Formula	Space group	Method	Remark	Result
GdYZr3N5	R3m	r2SCAN meta-GGA	-	volumetric mass density 7.49 g cm⁻³; cohesive energy per atom 6.82 eV atom⁻¹; density of states at the Fermi level 0.28 per eV per atom
TlPtAuS2	Pnma	r2SCAN+rVV10	-	formation energy -0.36 eV atom⁻¹
Ca2FeO4	C2/m	r2SCAN+U	-	V/N 14.0 Å3/atom
Na3CoAl2O6	C2/m	r2SCAN meta-GGA	-	formation energy -2.39 eV atom⁻¹
Rh2RuO6	P4_2/mnm	GGA-PBEsol	-	formation energy -0.99 eV atom⁻¹
C-type CrP3O9	Cc	r2SCAN+U	the magnetic order is undecided	largest atomic magnetic moment 2.44 μB; magnetization 0.23 T
LiBiPoI2	R3m	r2SCAN meta-GGA	-	V/N 37.9 Å3/atom
ordered YI0.5Cl2.5	Amm2	r2SCAN+rVV10	-	formation energy -2.41 eV atom⁻¹
Cr3ReO6F2	Cmmm	r2SCAN meta-GGA	-	volumetric mass density 6.35 g cm⁻³; energy relative to the most stable decomposition products 48 meV/atom; cohesive energy per atom 5.39 eV atom⁻¹
Sc5FeSb3	P6_3/mcm	r2SCAN meta-GGA	-	V/N 21.2 Å3/atom
Be4In5Ir3S16	R-3m	r2SCANh	-	V/N 18.3 Å3/atom
EuInBS3	C2/m	r2SCAN+rVV10	-	formation energy -1.01 eV atom⁻¹